Simulation summary

## In4Ba3 (space group Immm, No. 71)
r²SCAN results
plasma frequency: 0.74 eV
rms band velocity at the Fermi level: 2.60 ×10⁵ m/s
ρλ: 257 ×10⁻¹⁶ Ω m²
lowest free-carrier plasma energy: 0.47 eV
plasma frequency along the direction where it is highest: 0.96 eV
ρλ product along the best axis: 173 ×10⁻¹⁶ Ω m²

## RbH4Cl (space group Pmmn, No. 59)
r²SCAN shifted to the HSE06 gap results
long-wavelength limit of the optical refractive index n∞: 1.49
ion-clamped dielectric constant: 2.21
real part of the complex refractive index at 589 nm: 1.50
long-wavelength refractive-index anisotropy: 0.039
birefringence at a wavelength of 589 nm: 0.041
Abbe's number: 48